Calculated properties

When one impact of a neutral 56 eV Ar atom on graphite(0001) surface (incident along the normal, on a line that passes 0.70 Å from C at the top and 0.72 Å from C at the top, slab at 0 K, at the moment of the greatest force on the projectile) is calculated with DFT (r2SCAN) (remark: not checked against measurements; one trajectory, not a mean), the E$_{pot}$ relative to the resting slab plus the isolated projectile is 24.68 eV.
When tetrakis(dimethylamido)zirconium adsorbed on a full inhibitor layer of acetic acid (bound by AcOH → C2H3O2* + ½ H2; 5.6 per nm²) on clean TiN(100) (lateral cell area 1.78 nm², under 10 Pa of gas) is calculated with transition-state theory on r2SCAN+rVV10 (remark: not checked against measurements; its electronic state is in doubt; with estimated vibrations), the log10 θ$_{eq}$ of the intact molecule at 250 °C, neglecting reactions is -10.6.
We ran DFT (r2SCAN) on the O-site Cl dopant in low-density a-InGaZnO$_{4}$ (4.75 g/cc) (Fermi level at the conduction band edge, reference states ½Cl$_{2}$ and ½O$_{2}$, oxygen site with original nearest neighbors Ga (1.82 Å) and In (2.06, 2.11 Å)) (remark: a learned potential made the glass; not checked against measurements; one site in one model; the ion has left its site, so it's more like an interstitial near a neutral vacancy) and found that its formation energy at charge -1 is 2.10 eV.
When gaseous Ru(EtCp)(NH2) is calculated with ωB97X-D3(BJ), the magnitude of the dipole moment is 0.34 D.
When an O atom (bonded to 3 Ga; 2.94 Å from the defect) at an O vacancy (charge 0; the missing O was bonded to 2 Ga and 1 Zn; nearest metals Ga at 1.4 Å, Zn at 1.8 Å, Ga at 2.1 Å, Ga at 3.3 Å and Zn at 3.3 Å) in amorphous Ga-Zn mixed oxide with a molar Ga-to-Zn ratio of 1:1 is calculated with DFT (r2SCAN) (remark: not checked against measurements; a learned potential made the glass; with the core hole its sign may differ), the initial-state O 1s core-level binding energy shift relative to the O average in the defect-free film is 0.51 eV and the ΔE$_{B}$(O 1s, initial state) with respect to the same site in the defect-free cell is -0.35 eV.
When the gas-phase dissociation Mo(iPr)Cl5⁻ → Mo(iPr)Cl4 + Cl⁻ is calculated with ωB97M-V//ωB97X-D3(BJ) (remark: not checked against measurements), the dissociation energy D_0 is 2.02 eV.
When gaseous PH2(SiH3) (name: (silyl)phosphine) is calculated with ωB97M-V//ωB97X-D3(BJ), the weight of P-centered 3p orbitals in the vertical-ionization hole orbital is 71 %, the weight of P-centered 3s orbitals in the vertical-ionization hole orbital is 11 %, the weight of H-centered 1s orbitals in the vertical-ionization hole orbital is 8 %, the weight of Si-centered 3p orbitals in the vertical-ionization hole orbital is 8 % and the r.m.s. radius of the orbital that loses an electron on vertical ionisation is 1.7 angstrom.
We ran harmonic transition-state theory on optB88-vdW//rev-vdW-DF2 on the reaction RuO3* → RuO2* + O* on Ru(0001) precovered with 5.9 I per nm² (1.02 nm² cell) (remark: the same calculation in rev-vdW-DF2 missed its lab check on clean surfaces' barriers; the saddle has no imaginary mode on a rigid slab) and found that its log10 of the forward rate coefficient in s⁻¹ at 200 °C is 11.6, its log10 of the forward rate coefficient in s⁻¹ at 300 °C is 11.7, its log10 of the forward rate coefficient in s⁻¹ at 400 °C is 11.8 and its base-10 logarithm of the per-site reverse rate constant in s⁻¹ at 300 °C and unit coverages is 2.7.
We ran rev-vdW-DF2 on the reaction C2H5* → CH3* + CH2* on Si-terminated TaSi2(10-12) (remark: this method missed its lab check) and found that its E$_{a}$ from the adsorbed reactant is 1.82 eV.
When the reaction 1/2 [RhCl(PF3)2]2(g) + 1/4 [AlH(CH3)2]2(g) → Rh(s) + 1/2 Al(CH3)Cl2(g) + 2 PF3(g) + 1/2 CH4(g) is calculated with rev-vdW-DF2 (remark: this method missed its lab check, putting depositions too far uphill), the ZPE-uncorrected reaction energy (electronic energies only) is -0.22 eV, the Gibbs free energy change at 200 °C for gaseous reactants and products each at 1 bar is -2.01 eV, the Gibbs free energy change at 300 °C for gaseous reactants and products each at 1 bar is -2.36 eV and the Gibbs free energy change at 400 °C for gaseous reactants and products each at 1 bar is -2.70 eV.
When the saddle point for H migration into the Cu(111) surface (2.0 H/nm², most stable surface site ↔ most stable subsurface site within the top 2.15 Å) is calculated with rev-vdW-DF2, the maximum host-atom displacement is 0.12 angstrom and the host-lattice distortion energy E$_{dist}$ is 0.16 eV.
When gaseous MoO2I2 (10 Pa in 100 Pa of N2) is calculated with ωB97M(2)//PBE0-D3(BJ) (remark: not checked against measurements), the log10 of the equilibrium monomer fraction at 100 °C, per formula unit is 0.0, the log10 of the equilibrium monomer fraction at 200 °C, per formula unit is 0.0, the log10 of the equilibrium monomer fraction at 300 °C, per formula unit is 0.0 and the log10 of the equilibrium monomer fraction at 400 °C, per formula unit is 0.0.
When an Al atom (in C2H6AlO3; bonded to O and C, and to 3 O of the surface) of the adsorbed product of the step O-AlMe2* + O3 → O-AlMe(OOOMe)* (earlier: AlMe3 monomer binds at O-H and loses Me as CH4) on hydroxylated α-Al$_{2}$O$_{3}$(0001) (15.3 bridging OH/nm²) (surface coverage 0.73 nm⁻²) is calculated with PBEsol ΔSCF on r2SCAN+rVV10 geometries (remark: its lab check passed, but had no case like this; its calibration, in a metal, may not carry over; the product may have lower forms), the Al 2p3/2 core-electron binding energy (CEBE) from the adsorbate-free substrate's vacuum level on a scale anchored to one measured line is 77.27 eV.
When slip by 1/3[2-1-10] on the (0001) plane in carborundum (#186) (shuffle-type slip plane of the 4H structure) is calculated with PBEsol on r2SCAN geometries (remark: not checked against measurements), the unstable stacking-fault energy, also relaxed sideways is 3605 mJ/m².
When the aqueous cleavage of the Si-Si bond of Si(OH)3-SiH3 (a cluster model of silicon) by water (helped by F⁻) (3 further explicit waters, etchant at 1 mol/L, associative path) is calculated with r2SCAN-D4/SMD//B3LYP-D4 (remark: this method missed its lab check), the Gibbs free energy of the reactant complex relative to the separated reactants at 25 °C is 0.4 kJ mol⁻¹, the Gibbs free energy of the first transition state (Si-O bond formation) relative to the separated reactants at 25 °C is 56.0 kJ mol⁻¹, the ΔG for forming the first intermediate, an adduct, from the separate reactants at 25 °C is 52.5 kJ mol⁻¹, the ΔG(separated reactants → TS2) at 25 °C (H transfer with Si–Si bond breaking) is 68.4 kJ mol⁻¹, the free energy of intermediate 2, with the bond cleaved and a new group on the centre, relative to the isolated reactants at 25 °C is 28.7 kJ mol⁻¹ and the Gibbs energy ΔG of transition state 3 (involving 3 hydrogen transfers) at 25 °C referenced to the reactants at infinite separation is 19.1 kJ mol⁻¹.
We ran ωB97M-V//ωB97X-D3(BJ) on removal of one neutral NH$_{2}$ fragment from the free SnH(NH$_{2}$)⁻ ion to leave SnH⁻ (remark: not checked against measurements) and found that its dissociation energy D_0 is 2.58 eV.
We ran DD-RSH-CAM on manganese replacing aluminum (Mn$_{\mathrm{Al}}$) in aluminium antimonide (remark: this method missed its lab check) and found that its highest stable charge state is 0.00 e and its lower limit of the stable charge states is -1 e.
We ran a collision-limit estimate on r2SCAN-D4//PBE0-D3(BJ) on the gas-phase reaction AsCl2(NHMe) → AsCl2 + NHMe (remark: not checked against measurements) and found that its log10 of an upper bound on the high-pressure rate constant in s⁻¹ at 200 °C is -8.7, its log10 of an upper bound on the high-pressure rate constant in s⁻¹ at 300 °C is -3.9 and its log10 of an upper bound on the high-pressure rate constant in s⁻¹ at 400 °C is -0.5.
When a rutile-based superlattice of TiO$_{2}$ and SiO$_{2}$ layered parallel to the (001) plane (3 and 1 cation planes in turn, stress-free, space group Amm2, the ideal rutile cell's axes a ≤ b, single domain at 0 K and fixed strain) is calculated with DFT-LDA (remark: the same calculation in r2SCAN+rVV10 missed its lab check; the cell is polar, so this may be a frozen ferroelectric's response; undoped rutile TiO2 comes out much too soft), the avg. static dielectric constant κ is 55.3, the static dielectric constant perpendicular to the layers is 85.2, the static dielectric constant ε$_{0}$ in the a direction is 40.3, the b-axis static dielectric constant is 40.3 and the static ε$_{r}$ along c is 85.2.
When magnesium replacing titanium (Mg$_{\mathrm{Ti}}$) in anatase (titania) (charge -1, spin 1/2, about C2v symmetry, nucleus: O with 2 Ti at 2.07 Å and 1 Mg at 2.18 Å, with the most spin) is calculated with r2SCAN on HSE06 geometries (remark: this charge is never the stable one; in a test radical the isotropic part was over 25% off the all-electron value), the ¹⁷O isotropic hyperfine coupling constant is -98.4 MHz and the ¹⁷O axial hyperfine parameter b with A∥ = a + 2b is -124 MHz.
When the reaction [C5H15N2Si]* + Ru(tmm)(CO)3 → [C5H15N2Si]Ru(tmm)(CO)2* + CO (Ru(tmm)(CO)3 = tricarbonyl(trimethylenemethane)ruthenium) at a full inhibitor layer of tris(dimethylamino)(methyl)silane (bound by SiMe(NMe2)3 + H* → SiC5H15N2* + C2H7N; 1.4 per nm²), less one molecule per cell, on amorphous SiO2 with 4.1 OH per nm² (1.45 nm² cell, gas at 10 Pa) is calculated with transition-state theory on ωB97M-V//r2SCAN+rVV10 (remark: not checked against measurements; an unconfirmed saddle; one patch of a glass that a learned potential made; the slab has a lower form; with estimated vibrations), the decadic logarithm of the rate coefficient in s⁻¹ for reaction out of the adsorbed state at 250 °C is -11.5.
When Si(OH)$_{3}$–OSi(OH)F$_{2}$ + H2O (aqueous Si–O cleavage assisted by H$_{3}$PO$_{4}$, SiO$_{2}$ cluster model) (1 M etchant, 3 more waters treated explicitly, associative channel) is calculated with ωB97M-V/SMD//B3LYP-D4 (remark: this method missed its lab check; in ωB97M-V/SMD it lies below a neighboring minimum, so is no barrier from that side), the Gibbs free energy of the first transition state (Si-O bond formation) relative to the separated reactants at 25 °C is 38.2 kJ mol⁻¹, the Gibbs free energy of the second transition state (H transfer) relative to the separated reactants at 25 °C is 72.1 kJ mol⁻¹ and the relative Gibbs energy of TS3 (Si-O scission and H transfer, 25 °C, separated reactants = 0) is 66.0 kJ mol⁻¹.
We ran RPBE + a Boltzmann size-effect model on B2 ScAl (Pm-3m) (averaged over orientations, single crystal with fully diffuse surfaces) (remark: not checked against measurements; its bulk resistivity comes from a calculation that missed its lab check) and found that its resistivity of a 5 nm wide square wire at 295 K is 55.0 μΩ-cm, its resistivity of a 10 nm wide square wire at 295 K is 35.6 μΩ-cm, its resistivity of a 20 nm wide square wire at 295 K is 25.8 μΩ-cm and its resistivity of a 50 nm wide square wire at 295 K is 20.1 μΩ-cm.
We ran PBE0-D3(BJ)//ωB97X-D3(BJ) on the electron-induced dipolar dissociation of gaseous RuCl(CO)$_{4}$ into Cl⁻ and Ru(CO)$_{4}$⁺ (remark: not checked against measurements) and found that its thermodynamic threshold (T = 0 K) is 6.79 eV.